Calculations on BrCl3Cs2I2Sn (Fmm2) with M06-SX yield a computed energy gap of 2.59 eV.